First-principles data

crystal  symmetry  system  method  remark  result
the gas-phase reaction Si2H6 → SiH(SiH3) + H2  -  -  transition-state theory on CCSD(T)//PBE0-D3(BJ)  not checked against measurements; the saddle lies below the separated products  log10 k_uni (s⁻¹) in the high-pressure limit at 200 °C -9.8; log10 k_uni (s⁻¹) in the high-pressure limit at 300 °C -5.5; log10 k_uni (s⁻¹) in the high-pressure limit at 400 °C -2.5
planar-constrained hexagonal h-AlN with 6.25% of the cations replaced by Zn and 2.08% by W  -  stress-free, one quasi-random Al44Zn3WN48 cell  r2SCAN+rVV10  -  effective coordination number around Al 4.6; average length of bonds to Al 1.944 Å; effective coordination number around Zn 4.6; average length of bonds to Zn 2.054 Å; effective coordination number around W 4.6; average length of bonds to W 1.931 Å
gaseous Hf(NMe2)3(OH)  -  name: tris(dimethylamido)(hydroxo)hafnium  B2GP-PLYP-D3(BJ)//ωB97X-D3(BJ)  not checked against measurements; more diffuse functions might bind the anion more; the ion is at best metastable  EA (adiabatic) -0.64 eV; first VDE of the corresponding monoanion 0.22 eV
CH3/Ru(10-15)  -  1.35 nm² cell  rev-vdW-DF2  -  coverage-averaged adsorption energy at 10.3/nm², per adsorbate, negative when stable -2.00 eV; coverage-averaged adsorption energy at 11.1/nm², per adsorbate, negative when stable -1.92 eV
NiCl2(10-14)  -  reaction Ni(acac)* + Cl* → Ni vacancy + NiCl(acac)(g) at a top Ni atom (originally bonded to 5 Cl), 1.44 nm² cell  ωB97M-V//r2SCAN+rVV10  not checked against measurements  desorption energy (E_des) of the etch product 3.05 eV
adsorbed CH3N(CH2)NH2 on Ir(111)  -  -  rev-vdW-DF2  -  smallest bond length between C of the adsorbate and Ir of the surface 2.09 Å; smallest bond length between N of the adsorbate and Ir of the surface 2.13 Å; maximum C-N bond length within the adsorbate 1.50 Å; N–N bond distance in the adsorbate 1.47 Å
amorphous In-Zn-O with In:Zn = 2:1  -  O atom (of a hydroxyl; neighbours Zn at 2.02 Å (which has 4 O), Zn at 2.13 Å (5 O), In at 2.24 Å (6 O); H at 0.982 Å; 0.98 Å from the defect) at interstitial H (charge +1; as a hydroxyl; nearest metals Zn at 2.3 Å, In at 2.6 Å, In at 2.6 Å, Zn at 2.6 Å and In at 2.9 Å)  LAK on r2SCAN geometries  such values missed their lab check; a learned potential made the glass  ¹⁷O quadrupole coupling C_Q (eQV_zz/h) -4.78 MHz; η (EFG) 0.30
α-quartz silica  P3_221  Hg dopant on a Si site, in its lowest form at each charge  r²SCAN  not checked against measurements  ε(2-/-) − Ev 3.20 eV; pressure coefficient of the (-1/-2) transition level relative to the valence band maximum 4 meV/GPa; ∂(E_CBM − ε(-1/-2))/∂P 89 meV/GPa